DFT results

## reaction Ta(NH3)(Cp)* → Ta(NH3)* + (Cp)* on N-terminated ε-TaN(10-11)
RPBE//rev-vdW-DF2 results
remark: this method puts whole depositions too far uphill
energy of reaction with all species adsorbed separately: 0.63 eV

## aqueous-phase Si–N bond cleavage of Si(OSiH3)(NH2)2–NHSiH3 (silicon oxynitride cluster) by HF2⁻ in the presence of NH4⁺, associative reaction path, 1 M etchant as a preformed complex, 3 added explicit waters
PBE0-D3(BJ)/SMD//B3LYP-D4 results
remark: this method missed its lab check; the change with temperature is unreliable; probably overstates the barrier, as another protonated group would leave first; another path, with a much lower barrier, may be taken instead; ωB97M-V's Si-N barriers are far below those from measured etch rates
log10 of the per-bond transition state theory rate in s⁻¹ at 80 °C with 1 M preformed etchant complex: 4.3

## OH-terminated amorphous InGaZnO4 (6.9 OH nm⁻²), band of the Al-O stretch of O bonded to Al and two Zn (one mode per cell) at the reacting site after the step O-AlCl2* + H2O → O-AlCl(OH)* + HCl (earlier: AlCl3 monomer binds at O-H and loses Cl as HCl), 1.2 nm² surface cell
GGA-PBEsol results
remark: one small patch, and a learned potential made the glass; the product may have lower forms
average length of the bonds undergoing the stretching vibration: 1.745 Å

## the reaction MoI4* + Si* → MoI3* + SiI* on Si-terminated tetragonal MoSi2(112) precovered with 16.9 Si per nm², 1.24 nm² cell
harmonic transition-state theory on r2SCAN+rVV10//rev-vdW-DF2 results
remark: the same calculation in rev-vdW-DF2 missed its lab check on clean surfaces' barriers; the surface itself rearranges; the layer rearranges into a lower form than its reference; the layer has a lower arrangement that the search missed; the barrier may be too high, as the path starts above the reactants' lowest state; may be too fast, as any rise to the separated fragments isn't counted
log10 of the forward reaction rate per site in s⁻¹ at unit coverages and 200 °C: -3.7
log10 of the forward reaction rate per site in s⁻¹ at unit coverages and 300 °C: -0.8
log10 of the forward reaction rate per site in s⁻¹ at unit coverages and 400 °C: 1.2